Calculated properties

When the (110) facet of rock salt CsCl [Fm-3m, cubic] (slab thickness = 12.2 Å) is calculated with LDA, the electron affinity is 1.65 eV.
When PbSe (Fm-3m) is measured, the smallest direct gap is 0.29 eV (rocksalt, 300 K, direct). When clausthalite (PbSe) is calculated with PBEsol, the calculated smallest direct gap is 0.161 eV.
When a freestanding sheet of Sb2STe2 is calculated with HSE06 (remark: doubtful), the ionization energy is 5.92 eV.
When the (010) facet of GaCoNa2O4 [C2/m, monoclinic] (slab thickness = 5.9 Å) is calculated with r2SCAN+rVV10, the calculated band gap is 0.82 eV.
In the lab, Cr (Im-3m) shows a work function of 4.4 eV (Richardson-Dushman fit, thermionic emission). We ran r2SCAN on the (001) facet of bcc Cr (slab thickness = 8.5 Å) (remark: doubtful) and found that its work function is 4.02 eV.
When PdRuLa7Te2 [Cm, monoclinic] is calculated with PET-MAD-S 1.6 (machine-learned potential), the energy of formation is -0.89 eV/atom.
We ran HSE06@PBE on Ge2NBr [Pmn2_1, orthorhombic] and found that its calculated smallest direct gap is 1.533 eV.
We ran PBE on the (001) facet of NiLaSi2 [Cmcm, orthorhombic] (slab thickness = 8.2 Å) and found that its density of states within about 0.2 eV of the Fermi level is 0.622 states/eV per atom.
When PbCsBr3 [Amm2, orthorhombic] is calculated with PBEsol, the energy of formation is -1.42 eV/atom.
We ran PBE on a (110)-oriented slab of FeRu (t ≈ 8 Å, outermost Ru atoms replaced with Ni) and found that its work function is 4.61 eV.
We ran PBE on SnHfZrPb3O9 [Cm, monoclinic] and found that its volume is 14.8 Å³/atom.
When the (001) surface of rutile HfO2 [P42/mnm] (9.6 Å film) is calculated with LDA, the ionization energy is 6.44 eV.
We ran MACE-MPA-0 (machine-learned potential) on Mo3W4 [I4/mmm, tetragonal] and found that its volume is 15.9 Å³/atom.
When Li4TiO4 [Cmcm] is calculated with PBE, the lattice constant a is 7.965 Å, the lattice constant b is 7.448 Å and the lattice constant c is 6.173 Å.
We ran PBEsol on Zn8SnMgO10 [P-4, tetragonal] (remark: doubtful) and found that its hole mass (harmonic mean over directions) is 1.991 m_e.
When the (100) facet of CrB-type NiB (slab thickness = 8.7 Å) is calculated with MACE-MPA-0 (machine-learned potential), the surface energy is 2.76 J/m2.
When a Mn atom occupying an In lattice site (site 1 of 2) in Ga2In2Se3Te [P3m1, trigonal] (1 of 8 replaced) is calculated with PBE+D3(BJ), the substitution energy is 0.93 eV.
We ran PBEsol on a B atom occupying a C lattice site (site 3 of 3) in W3Hf3C5 [Cm, monoclinic] (6.67% B-doped) and found that its density of states within about 0.4 eV of the Fermi level is 0.335 states/eV per atom.
When the (100) facet of Al5Zn2 [C2/m, monoclinic] (slab thickness = 9.4 Å) is calculated with PBE, the density of states within about 0.2 eV of the Fermi level is 0.432 states/eV per atom.
When the (110) facet of Al5Cu3Ru2 [C2/m, monoclinic] (slab thickness = 4.0 Å) is calculated with PBEsol, the work function is 4.57 eV.
When SnSiC2 [P63mc] is calculated with HSE06@PBE, the calculated smallest direct gap is 3.062 eV.
We ran PBEsol on a neutral vacancy on the Sb sublattice in TaLi2SbO6 [R3, rhombohedral] (simulation box of 40 atoms) and found that its net spin moment of the cell is 5 μB and its largest spin moment on one atom is 0.801 μB.
We ran PBE+D3(BJ) on a freestanding sheet of ZrHfO3Te [Pmm2, orthorhombic] (1-layer) (remark: doubtful) and found that its ionization energy is 5.12 eV.
We ran PBEsol on the (010) facet of ordered Sn0.25Si0.75 [Fmm2, orthorhombic] (9.6 Å thick hydrogen-passivated film) and found that its electron affinity is 3.84 eV.
When Ni3Cl5Br [Cm, monoclinic] is calculated with vdW-DF2 (remark: doubtful), the mean electron mass is 1.21 m_e.
We ran PBE on the (11-20) facet of AuPtBa2As2 [P-6m2, hexagonal] (slab thickness = 4.5 Å) and found that its surface energy is 0.56 J/m2.
We ran r2SCAN on Mg3SeTe2 [I-4m2] and found that its lattice constant a is 4.458 Å and its lattice constant c is 18.73 Å.
When Mo3WTa3 [R3m, rhombohedral] (at a (0001) biaxial strain of -2.25%) is calculated with PBEsol, the lattice constant a is 4.400 Å and the lattice constant c is 19.94 Å.
Experiment gives AlAs (F-43m) an electron affinity of 3.5 eV (approximate value). We ran PBE+D3(BJ) on the (110) facet of zinc blende AlAs (slab thickness = 4.1 Å) and found that its electron affinity is 3.73 eV.
We ran MACE-MPA-0 (machine-learned potential) on PtTaS3Se [Pm, monoclinic] (remark: doubtful: it includes the strain energy of another functional's geometry) and found that its energy of formation is -0.60 eV/atom.
When the (100) facet of Ti2LaKO6 [I-42m, tetragonal] (slab thickness = 5.5 Å) is calculated with PBEsol, the mean distance to the nearest neighbour is 1.967 Å, the distance between the film's outermost nuclei is 4.582 Å and the shortest distance between two atoms is 1.767 Å.
We ran PBE on the (11-20) facet of LaNaOSe [R3m, rhombohedral] (slab thickness = 6.0 Å) and found that its mean distance to the nearest neighbour is 2.466 Å, its distance between the film's outermost nuclei is 4.698 Å and its shortest distance between two atoms is 2.117 Å.